DFT results

rhombohedral MgNi4P2 (space group R-3m), (11-20) surface, 3.8 Å film by HSE06 (remark: doubtful: it includes the strain energy of another functional's geometry) → surface energy 1.35 J/m2
tetragonal Sc3Mo4 (space group I4/mmm), (1 0 0) surface, 7.9 Å film by BEEF-vdW → density of states within about 0.2 eV of the Fermi level 1.573 states/eV per atom
tungsten diselenide (WSe2), 2D sheet by HSE06 → theoretical widest gap near the Fermi level 1.948 eV, theoretical gap between filled and empty levels 1.948 eV
orthorhombic Ca2MgSe3 (space group Immm) by evGW0@r2SCAN → theoretical widest gap near the Fermi level 3.450 eV, theoretical gap between filled and empty levels 3.450 eV